Calculated properties

According to PBEsol, NbTaK2O6 [Cm, #8] (+2% axial strain in the [001] direction) (remark: doubtful) has an electron effective mass m* of 0.54 m_e.
According to MS1, ordered Ba0.75Sr0.25O [Amm2, #38] has an electron effective mass m* of 0.47 m_e.
According to LDA, C6H8N8O8 [C2/m, #12] (under 3 GPa) has an electron effective mass m* of 1.38 m_e.
At the r2SCAN+D3(BJ) level, GeCl3F3Si [C2/m] (at 2 GPa) shows an electron effective mass m* of 0.77 m_e.
According to N12, C16H10CdN4O2 [P-1] (remark: doubtful) has an electron effective mass m* of 8.09 m_e.
At the HSE06 level, AlLiSe2 [I-42d, #122] shows an electron effective mass m* of 0.39 m_e.
At the mBJ level, HfSiO4 [Cmmm, #65] (-2.4% biaxial strain parallel to (010)) shows an electron effective mass m* of 0.68 m_e.
At the r2SCAN level, LuLaO3 [P3m1, #156] (+0.8% biaxial strain parallel to (11-20)) (remark: doubtful) shows an electron effective mass m* of 1.18 m_e.
At the PBEsol level, Sc2CuAgO4 [C2/m] (at 1.5 GPa) shows an electron effective mass m* of 0.67 m_e.
At the PBEsol level, Ni4SrBa3O8 [Imm2, #44] (-1% axial strain in the [001] direction) (remark: doubtful) shows an electron effective mass m* of 1.78 m_e.
According to HSE06, corundum-type In2S3 (+1.8% shear, axes [11-20] and [1-100]) has an electron effective mass m* of 0.11 m_e.
According to PBEsol, ZrTi2GeO8 [Cm] has an electron effective mass m* of 1.09 m_e.